Computed values

formula & space group & functional & calculated E$_{gap}$ [eV] \\
\hline
BeHF & P$\bar{4}$, No. 81 & r2SCAN+rVV10 & 6.56 \\